First-principles data

At the PET-OMat-S (machine-learned potential) level, Cd4Te2SSe (space group Cm) shows a B0 of 40 GPa.
According to DFT-r2SCAN, Pd2ZrSi2 (space group I4/mmm) has an atomic volume of 15.8 Å^3/atom.
At the DFT-HSE06 level, Na2AgPbCl6 (space group R3) shows a density of states within about 0.4 eV of the Fermi energy of 0.205 states/eV per atom.
According to r²SCAN+SOC, an isolated sheet of HfSbS4 has a density of states within about 0.4 eV of the Fermi energy of 0.251 states/eV per atom.
At the SevenNet-0 (machine-learned potential) level, Y6GeTe3Se2 (space group C2/m) (remark: without LO-TO splitting) shows a highest optical phonon frequency at Γ of 209 cm^-1.
According to DFT-r2SCAN, SrAgZn2In (space group Imm2) has a cell parameter a of 4.429 Å, a lattice constant b of 4.441 Å, a c of 11.53 Å, a ρ_calc of 6.458 g/cm^3, an average distance from each atom to its closest neighbor of 2.791 Å and a shortest interatomic distance d_min of 2.602 Å.
According to PBEsol+DMFT, Ca2CoNi3P4 (space group P-4m2) has a max. long-lived d moment (PM state) of 0.483 μB and a largest instantaneous d-shell moment m_inst of 1.470 μB.
At the DFT (LDA) level, the (11-20) surface of SrIrCoO6 (space group P312) (10.1 Å film) shows a calculated VBM–CBM gap of 0.00 eV.
According to DFT-PBEsol, CsRbK2Pt2Te4 (space group C2) has a ΔEf of -0.78 eV per atom.
At the r²SCAN+SOC level, Ba5Zn4Ga (space group P4/mmm) (remark: doubtful: it includes the strain energy of another functional's geometry) shows a ΔEf of -0.20 eV per atom.
At the DD-RSH-CAM level, the Ir(W) defect in tungstic oxide (space group P4/nmm) (1-in-8 replacement) (remark: doubtful: the moment doesn't fit the electron count, so bands are partly filled on this k-mesh) shows a calculated widest band gap in the vicinity of the Fermi level of 0.632 eV, a calculated energy gap between occupied and unoccupied states of 0.000 eV, a M_tot per cell of 1.5 μB and a largest atomic spin magnetic moment of 0.849 μB. In experiments on WO3 (P21/c), the band gap is 2.6 eV (n-type).
According to HSEsol, a (010) film of V3WRu2 (about 13 Å thick ({110} on the underlying cubic axes), with Co for the outermost Ru) has a WF of 4.86 eV.
At the HISS level, Y5CuGa4(101) surface (space group P4/mmm) (film thickness 3.4 Å) shows a WF of 3.48 eV.
According to rev-vdW-DF2, the W(Hf) defect in AlB2-type hafnium diboride (space group P6/mmm) (1-in-8 replacement) (remark: doubtful: it includes the strain energy of another functional's geometry) has a substitution energy of 2.76 eV.
At the OFR2 level, the Vac(Ga)^× defect (next to 6 Ga, 3 Nb and 3 Zr) in Zr3NbGa2C2 (space group P3m1) (32-atom cell, μi = μi(pure element)) (remark: doubtful: it includes the strain energy of another functional's geometry) shows a formation energy of 2.84 eV.
At the DFT-HSE06 level, Ag8Ga2Sb (space group C2/m) shows a calculated VBM–CBM gap of 0.00 eV.
According to GW (G₀W₀@r²SCAN), CaAl2Se4(100) surface (space group I422) (film thickness 7.4 Å) has a calculated VBM–CBM gap of 5.04 eV.
At the r²SCAN-L level, HfPtPd2 (space group P4/mmm) shows a density of states within about 0.4 eV of the Fermi energy of 0.374 states/eV per atom.
According to DFT-PBEsol, PdCrO4 (space group I41md) (remark: doubtful: the cell is unstable against strain in DFT) has a c11 of 450.4 GPa, a c12 of 53.49 GPa, a c13 of 184.1 GPa, a c33 of 459.8 GPa and a c44 of 111.6 GPa.
At the SOGGA level, SrNiRuGe2 (space group F222) (remark: doubtful: the cell and its end members may not have kept one structure) shows a ΔE_mix vs. I4/mmm SrRu2Ge2 and I4/mmm SrNi2Ge2 of -2.678 meV atom⁻¹.
At the DFT-HSE06 level, the Li(Mg) defect (site 2 of 2) in Mg2SnZnO4 (space group Pm) (25% Li doping) (remark: doubtful) shows a calculated widest band gap in the vicinity of the Fermi level of 0.638 eV.
At the r²SCAN+D3(BJ) level, SnTa2S6 (space group P-1) shows a ρ_calc of 6.061 g/cm^3, an average distance from each atom to its closest neighbor of 2.498 Å and an average distance from Sn to its 4 nearest neighbors of 2.711 Å.
According to DFT-r2SCAN, the (100) surface of Ag2SbF8 (space group C2/m) (10.0 Å film) has a density of states within about 0.2 eV of the Fermi energy of 0.299 states/eV per atom.
At the DFT-PBEsol level, the Si(Ge)^× defect (site 4 of 8) in SiGe (space group R3m) (Si-rich limit, 48-atom supercell) shows a formation energy of 0.01 eV.